Computed values

- short-circuited Zr(0001)/Hf₀.₅Zr₀.₅O₂(001)/Zr(0001) capacitor with a polar Pca2_1 film, 8 cation planes thick, ordered alloy, hcp Zr strained to fit the film, abrupt single-domain model, polarization counted from cubic fluorite, polarized from bottom to top, with one O moved from the film's outermost layer into the electrode at the bottom interface, one per 79 Å², neutral cell: PBEsol on r²SCAN+rVV10 geometries (remark: the same calculation in r2SCAN+rVV10 missed its lab check; the electrode is strained by up to 6.6%; an electrode reconstructed) energy cost of moving the O atom from the film into the electrode -0.17 eV
- SiH₃CH₃_ads → CH₃_ads + SiH₃_ads on the Ni/Si-terminated (111) face of NiSi (areal density of preadsorbed Si = 2.6 nm⁻²), cell cross-section 1.16 nm^2: rev-vdW-DF2 (remark: this method missed its lab check on clean surfaces' barriers) activation energy from the adsorbed reactant 1.41 eV, reverse Ea relative to isolated adsorbed products 2.19 eV, ETS relative to the gas-phase reactant 1.10 eV
- Ru (No. 194), random distribution of Ta on the Ru sublattice, 6.2 defects per 100 lattice sites: r²SCAN on PBEsol geometries density of states at the Fermi level 0.76 states/(eV atom)
- near-interface Si vacancy in SiO₂/Si(111), 4.9 Å into Si from interface 1, 4-fold Si-coordinated site: HSE06 (remark: one site in one model; the defect moves or rebonds away from this site) net spin moment of the cell at charge -2 0.00 μB, closest Si–Si distance across the vacancy at charge -2 2.43 Å